Q: What does HISS give for an O monovacancy near the interface of Al2O3-capped, As-terminated In0.5Ga0.5As(001) (3.6 Å into the amorphous Al2O3 from interface 2, the lower As-terminated (001) face of In0.5Ga0.5As against Al2O3, at a site bonded to 3 Al) (remark: one site in one model; shallow levels aren't counted; includes a wider rearrangement of the stack; a lower structure may be missing)?
A: The q (E_VBM ≤ E_F ≤ E_CBM, In0.5Ga0.5As) is 2 e.